* AlN(10-10), with one F on each top Al and one H on each top N, after adsorbing 8.6 HF per nm², simulation cell with a 0.93 nm² cross-section parallel to the surface: r2SCAN+rVV10 (remark: a rebuilt layer, which a real surface needn't reach; from a provisional projection) average H–N ICOHP of added H bonded to 1 N -9.04 eV, average H–N ICOBI of added H atoms coordinated to 1 N 0.83
* Σ7 (111) twist grain boundary in fcc Al: r²SCAN (remark: this method missed its lab check) grain boundary energy 0.322 J/m^2, excess volume per unit area 0.17 Å
* (111) generalized stacking fault at the midpoint of the 1/6[11-2] shear in an fcc Cu0.917Ti0.083 random solid solution, no segregation: r²SCAN (remark: not checked against measurements; a lower, probably false magnetic state was set aside; this method probably overstates the magnetism) γ_GSF 157 mJ/m²
* amorphous phase of In-Ga-Zn-O with 3:2:1 cation stoichiometry, In atom (bonded to 6 O and 1 H; to 6 O without the defect; 2.27 Å from the defect) at an O vacancy holding one H (charge +1; as H on metal; the missing O was bonded to 2 In and 2 Ga; nearest metals In at 2.0 Å, Ga at 2.3 Å, In at 2.3 Å, Ga at 2.4 Å and In at 2.9 Å): r²SCAN (remark: such values missed their lab check, which had only other elements; a learned potential made the glass) QCC C_Q for In-115 163 MHz, EFG asymmetry parameter η 0.30
* monoclinic HfO2 [P21/c, monoclinic], Ta_i center, total magnetic moment 0 μB for q = +3 and 1 μB for q = +2: DD-r2SCAN (remark: the spin is unsure) (+3/+2) level relative to the valence band maximum 3.80 eV, (+3/+2) level's depth below the conduction band minimum 2.78 eV
* (2×2) phase of fcc-site O on Ir(111) at 1/4 ML coverage, C atom (bonded to O and 2 C) of intact adsorbed acetone, surface coverage 0.98 nm⁻²: r2SCAN ΔSCF on r2SCAN+rVV10 geometries (remark: not checked against measurements) core-level C 1s binding-energy shift (relative to C bonded to O and 2 C in gaseous acetone, after adding the adsorbate-free surface's work function) -1.98 eV, initial-state part of the C 1s shift (relative to C bonded to O and 2 C in gaseous acetone, after adding the adsorbate-free surface's work function) 2.28 eV, final-state (screening) part of the C 1s shift (relative to C bonded to O and 2 C in gaseous acetone, after adding the adsorbate-free surface's work function) -4.26 eV
* monoclinic (P21/c) ZrO2 with Al on 6.25% of the cation sites and compensating vacancies on 1.56% of the O sites, clamped to the polar phase's (001) plane at +3% biaxial strain, in its own lowest orientation, one quasi-random Zr30Al2O63 cell: r2SCAN+rVV10 cell volume normalized per cation site 35.39 Å^3, in-plane film stress, averaged over the two in-plane directions (tensile > 0) 4.0 GPa
* clean NiAl(110), surface Ni atom (bonded to H, 6 Al and 4 Ni; 0.1 Å below the adsorbate-free surface's top heavy atom; one of 2 alike) beside reacted H2Se (split into Se (on Al and Ni) and 2 × H (on Ni)), surface coverage 1.08 nm⁻²: r2SCAN+rVV10 (remark: other products may be lower) Ni–H bond length 1.66 Å, min. Ni-Al bond distance 2.40 Å, maximum bond distance r_max(Ni–Al) 2.53 Å, shortest Ni–Ni bond length 2.60 Å, maximum Ni–Ni bond length 2.84 Å